First-principles data

Formula, Space group, System, Method, Remark, Result, experimental value
w-BN, P63mc, -1% uniaxial strain along [0001], PET-MAD-S 1.6+D3(BJ) (machine-learned potential), -, "energy relative to the unstrained cell 1.860 meV/atom; uniaxial stress, positive in tension -10.48 GPa", -
YScN2, P4/mmm, on the lattice of ScInN2, SevenNet-l3i5 (machine-learned potential), -, bulk modulus 245 GPa, -
PtTi3Si4, P21/m, +2.4% uniaxial strain along [100], PET-MAD-S 1.6 (machine-learned potential), -, volume 15.0 Å³/atom, -
MoTiS4, P-6m2, -, rev-vdW-DF2, -, energy of formation -1.17 eV/atom, -
TaP, P63/mmc, -, MACE-MPA-0 (machine-learned potential), -, energy of formation -0.85 eV/atom, -
CuIr2, I4/mmm, -, MACE-MPA-0 (machine-learned potential), -, bulk modulus 245 GPa, -
Al3Se2S, -, atomically thin sheet, HSE06@PBE, -, electron affinity 3.67 eV, -
CoAg2Cu, R3m, -1% uniaxial strain along [0001], DFT-LDA, -, calculated band gap 0.00 eV, -
Hf2SrBaO6, P4/mmm, "+1.5% biaxial strain in the (001) plane, other dimensions held", HSE06@PBE, -, calculated smallest direct gap 5.631 eV, -
SnCuO2, P4mm, -, DFT-LDA, -, mean Fermi velocity 3.732 10⁵ m/s, -
In5Al2GaS8, C2, -, r2SCAN meta-GGA, -, density 4.192 g/cm³; mean distance to the nearest neighbour 2.460 Å; lattice constant a 11.14 Å; lattice constant b 6.114 Å; lattice constant c 11.11 Å; β of the conventional cell 90.04 °, -
SnVS4, P3m1, "-2.25% biaxial strain in the (0001) plane, other dimensions held", HSE06 hybrid DFT, -, largest spin moment on one atom 1.281 μB, -
NiMnAl2, P4/mmm, -4.5% biaxial strain in the (100) plane, r2SCAN meta-GGA, -, density of states within about 0.2 eV of the Fermi level 0.396 states/eV per atom; mean Fermi velocity 5.366 10⁵ m/s; spin polarisation near the Fermi level -11.10 %; largest spin moment on one atom 2.757 μB, -
InGaAl4As6, C222, +1.2% biaxial strain in the (001) plane, r2SCAN meta-GGA, -, "hole mass (harmonic mean over directions) 0.224 m_e; energy relative to the unstrained cell 2.303 meV/atom; mean in-plane stress, positive in tension 1.293 GPa", -
SnO2, Fd-3m, -, optB88-vdW, -, mean electron mass 0.24 m_e, SnO2 (P42/mnm): electron mass = 0.3 m_e (density-of-states)
CaH2O2, -, sheet, DFT-LDA, -, ionization energy 5.17 eV, -
D019 Cd3Mg, P63/mmc, -, GGA-PBE, -, lattice constant a 6.286 Å; lattice constant c 5.128 Å; density 6.843 g/cm³; mean distance to the nearest neighbour 3.134 Å, "a = 6.23, c = 5.05 Å (DO19)"
Ge2SbGaTe5, P3m1, -, rev-vdW-DF2, -, volume 28.3 Å³/atom, -
Pb2ZnMg2, P2/c, -, PET-OMAD-S (machine-learned potential), doubtful: it relaxed to a cell whose proportions differ from the given one's by over 8%, energy of formation 0.06 eV/atom, -
Mn3Ge, P63/mmc, -, PET-OMat-S (machine-learned potential), -, volume 11.6 Å³/atom, -
Zr2S3Se, P3m1, -, GLLB-SC, -, calculated smallest direct gap 1.991 eV, -
Mo3Ni, Pm-3m, -, DFT-LDA, -, density of states within about 0.2 eV of the Fermi level 0.781 states/eV per atom; mean Fermi velocity 5.355 10⁵ m/s, -
MnCuP, P-62m, -, GGA-PBEsol, -, energy of formation -0.21 eV/atom, -
TiN, Fm-3m, on the lattice of HfN, GGA-PBEsol, -, elastic constant C44 134.8 GPa; Poisson's ratio (Hill average) 0.144; longitudinal speed of sound in a polycrystal 7.426 km/s; transverse speed of sound in a polycrystal 4.787 km/s; elastic Debye temperature 695.9 K, "unstrained TiN (B1, Fm-3m): Debye temperature = 636 K (calorimetric, computed per mole of metal atoms, not per mole of all atoms, low-temperature specific heat); unstrained TiN (Fm-3m): Poisson's ratio = 0.222 (ceramic, hot isostatically pressed at 180 MPa, about 99.3% dense, vibrating discs), longitudinal speed of sound = 9.4 km/s (Brillouin scattering), transverse speed of sound = 5.72 km/s (Brillouin scattering); unstrained TiN (cubic, Fm-3m): C44 = 170 GPa"